Computed values

| Crystal | Symmetry | Case | Theory | Remark | Result | expt. |
|---|---|---|---|---|---|---|
| ZrSnSe2S2 | P3m1 | 2 + 2 superlattice | PBE+D3(BJ) | - | effective mass of electrons 0.50 m_0 | - |
| trigonal Y2MnNiO6 | #164 | 2/2 SL | PET-OMat-S (machine-learned potential) | - | Hill shear modulus 64.04 GPa; aggregate Young's modulus Y (VRH) 167.5 GPa; VRH Poisson's ratio 0.307; polycrystalline longitudinal elastic wave velocity vl 6.743 km/s; shear sound speed (polycrystalline) 3.555 km/s; Debye temperature (elastic) 507.2 K | - |
| tetragonal Cu2OS | #115 | - | RPBE | - | density of electronic states g(E) within roughly 0.4 eV on either side of the Fermi level 0.447 states/eV per atom | - |
| trigonal WSeS | #164 | 2/2 SL | PBE+D3(BJ) | - | static relative permittivity 13 | - |
| monoclinic ordered Hf0.5Zr0.5TiN | #4 | 2/2 SL | GGA-PBE | - | formation energy -1.2 eV atom⁻¹ | - |
| monoclinic ordered GeS0.5Te0.25Se0.25 | #6 | 2/2 SL | PET-MAD-S 1.6 (machine-learned potential) | doubtful: it relaxed to a cell whose proportions differ from the given one's by over 8% | atomic volume 24 Å³/atom | - |
| tetragonal Mo6IrPt | #115 | 2/2 SL | PET-MAD-S 1.6 (machine-learned potential) | - | formation energy -0.1 eV atom⁻¹ | - |
| MnP-type PdSi | - | - | WC | - | theoretical band gap 0.0 eV | band gap = 0 eV (B31, a metal, no gap) |
| TaP2 | I4/mmm | - | r2SCAN meta-GGA | - | density of electronic states g(E) within roughly 0.4 eV on either side of the Fermi level 0.363 states/eV per atom | - |
| VAsBr | - | sheet, two layers, parallel, As over a hollow | PBE+D3(BJ) | - | density of electronic states g(E) within roughly 0.2 eV on either side of the Fermi level 0.632 states/eV per atom; spin polarization near the Fermi level -19.99 %; maximum local spin moment 0.744 μ_B; binding energy per unit area between the two layers 0.568 J/m2 | - |
| triclinic ZrSnS3Te | #1 | 3/3 SL | GGA-PBE | - | theoretical band gap 1.2 eV | - |
| MoSTe | - | sheet, two layers, parallel, Te over a hollow | PBE+D3(BJ)-ATM | doubtful | EA 5.8 eV | - |